optB88-vdW//rev-vdW-DF2 predicts that the reaction Ru(C2H5)Cp(CO)2* → Ru(C2H5)(CO)2* + (Cp)* on Ru(10-11) (remark: the same calculation in rev-vdW-DF2 missed its lab check; DFT didn't follow the whole path) has a transition-state energy relative to the adsorbed reactant of 0.24 eV and a transition-state energy referenced to the vapor-phase reactant of -3.04 eV. r2SCAN+rVV10 gives the initially bare amorphous Al2O3 surface at an adsorbed HCl coverage of 14.4 nm⁻² (A = 1.11 nm² per surface cell) (remark: a rebuilt layer, which a real surface needn't reach; from a provisional projection; one patch of a glass that a learned potential made) a mean pre-modification ICOHP of the unbroken back bonds to Al for a lifted surface O atom that binds 1 added H of -6.34 eV and a post-modification average ICOHP of the intact back-bonds to Al from a raised surface O coordinated to 1 added H of -5.22 eV. LAK on r2SCAN geometries gives an O atom (bonded to 3 Zn; 3.17 Å from the defect) at interstitial H (charge +1; as a hydroxyl; nearest metals Ga at 2.5 Å, Zn at 2.6 Å, In at 3.0 Å, Zn at 3.0 Å and Zn at 3.1 Å) in amorphous indium gallium zinc oxide with an atomic ratio of In:Ga:Zn = 1:3:6 (remark: such values missed their lab check; a learned potential made the glass; the sign means little, as η is near 1) an electric quadrupole coupling constant C_Q of the O-17 nucleus of 1.84 MHz. r2SCAN+rVV10//rev-vdW-DF2 predicts that the reaction SiH2I2* → SiHI2* + H* on Si-terminated tetragonal MoSi2(112) precovered with 1.8 C6H6 per nm² (1.65 nm² cell) (remark: the same calculation in rev-vdW-DF2 missed its lab check on clean surfaces' barriers; an adsorbed state may be short-lived) has an Ea of the reverse step, with the products adsorbed apart as the reference of 1.31 eV. r2SCAN predicts that B diffusion along the coincidence interface of Mo(110) with Ti-terminated TiN(111) (matched at 14:13 surface cells, rotated by 0.8°, TiN strained by 0.2% and -2.7%) (remark: this method missed its lab check; an idealized interface) has a ΔE_seg (reference: most stable solute site in bulk Mo, negative = segregation favored) of -1.94 eV. optB88-vdW//rev-vdW-DF2 gives the reaction Si2Cl6* → 2 SiCl3* on Si-terminated PtSi(011) (axes b < a < c) precovered with 5.7 Cl per nm² (lateral cell area: 1.58 nm²) (remark: the same calculation in rev-vdW-DF2 missed its lab check on clean surfaces' barriers; the layer rearranges into a higher form than its reference, and a lower one may exist; a lower path, on which other bonds change too, may exist; the clean surface's value is doubtful; it binds differently on the clean surface) a ΔΔE_TS (covered − clean, each vs. gas phase) of 3.42 eV. TASK gives a Si vacancy near the interface of a ZrO2/SiO2 stack on Si(001) (4-fold Si-coordinated site in Si, 7.2 Å away from interface 1, where the upper Si(001) face meets SiO2) (remark: one site in one model; shallow levels aren't counted; a nearby site is lower; a lower state of another sort isn't counted; the defect moves or rebonds away from this site) an energetically favored charge state with EF at the VBM of silicon of 1 e and a stable charge q with the Fermi energy at the bottom of the Si conduction band of -2 e. r2SCAN+rVV10 predicts that a normal C-C bond near the interface between SiO2 and the polar faces of 4H-SiC (model 4) (1.1 Å into the 4H-SiC from interface 1, the Si face, (0001), of 4H-SiC against SiO2, total charge 0, reaction: C-C + H2O → C-OH + H-C) (remark: one path at one site in one model; not checked against measurements) has an apparent activation energy relative to the separated neutral site and gas-phase H2O of 2.96 eV and an EFS − E(site⁰) − E(H2O, gas) of 1.03 eV. PBEsol predicts that interfacial diffusion of Zn at the Cu(111)/α-Al2O3(0001) coincidence interface with Al termination (13:4 coincidence cell, rotation angle 13.9°, Al2O3 strained by -4.2% and -4.2%) (remark: the same calculation in r2SCAN missed its lab check; an idealized interface; the cell's two interfaces act on each other across the thin layer) has an energy of substitutional Zn above the most favourable Zn configuration there of 0.00 eV. r2SCAN on HSE06 geometries predicts that the complex formed by a silicon-on-hafnium antisite defect and a silicon-on-hafnium antisite defect (Si_Hf–Si_Hf) in hafnon (HfSiO4) (charge +3, spin 3/2, about C1 symmetry, nucleus: Hf with 8 O at 2.04 to 2.33 Å, 4.05 Å from the atom with the most spin) has a net unpaired spin inside the atomic Voronoi polyhedron of -0.020 electrons. HSE06 on r2SCAN geometries predicts that an In atom (bonded to 5 O; 2.72 Å from the defect) at an O vacancy holding two H (charge +2; as one H on metal and a hydroxyl; the missing O was bonded to 3 Ga; nearest metals Ga at 1.9 Å, Ga at 2.2 Å, Ga at 2.3 Å, In at 3.5 Å and Ga at 3.7 Å) in amorphous ternary oxide containing indium and gallium in a mole ratio of 1 to 5 (remark: such values missed their lab check, which had only other elements; a learned potential made the glass) has a ¹¹⁵In NQCC (C_Q) of 258 MHz. PBEsol on HSE06 geometries predicts that a cadmium dopant on an indium site (Cd_In) in bixbyite In2O3 (charge 0, spin 1/2, on the In site with 6 O at a mean 2.19 Å, about C2 symmetry, nucleus: In with 6 O at 2.14 to 2.23 Å, 4.33 Å from the atom with the most spin, mean of 2 alike) has a net unpaired spin inside the atomic Voronoi polyhedron of -0.001 electrons.